Computed values

At the r2SCAN meta-GGA level, As substituting for P (4-fold site) in ThCo2P2 (P4/nmm) (1 in 12) shows a ΔE_sub of 0.85 eV.
According to vdW-DF-cx, Ag2Cu3 (P4/nmm) has a density of states N(E) averaged over approximately EF ± 0.2 eV of 0.304 states/eV per atom.
According to r2SCAN+rVV10, Rb2MnI6 (Fm-3m) has a magnetization M of 0.33 Bohr magnetons per atom.
At the MACE-MPA-0 (machine-learned potential) level, SrMgZn2 (R-3m) shows a heat of formation of -0.17 eV atom⁻¹.
According to DFT (PBEsol), a (110) thin film of CrTi2Te4 (roughly 7 angstroms thick, using the ordered phase's crystallographic axes, outermost tellurium atoms replaced by selenium) has a vacuum work function of 4.62 eV.
At the N12-SX level, a (110) thin film of K2NiO2 (≈11-Å-thick layer) shows an electron affinity (EA) of 1.39 eV.
At the SG4 level, Pb substituting for Si (next to 4 Ge) in Sn3Ge8Si3 (P1) (1 in 6) shows a density of states N(E) averaged over approximately EF ± 0.4 eV of 0.101 states/eV per atom.
According to DD-RSH-CAM, ZnIn2Se2S2 (Cmm2) has a calculated band gap of 2.21 eV.
According to SevenNet-0 (machine-learned potential), neutral O_i in Ag2IrF6 (P-31m) (27-atom supercell, elemental reference states) has a formation energy of 0.47 eV.
At the r2SCAN meta-GGA level, LaAuZn2 (Cmcm) shows a density of states N(E) averaged over approximately EF ± 0.2 eV of 0.590 states/eV per atom.
According to r2SCAN meta-GGA, the (100) HgZn2SSe2 surface (I-4m2) (8.0 Å thick) has a VBM depth below vacuum of 5.58 eV.
At the mBEEF level, a neutral Co interstitial in Co2Al2Ge (P-3m1) (30-atom cell, from the pure elements) (remark: doubtful: it includes the strain energy of another functional's geometry) shows a formation energy of -1.33 eV.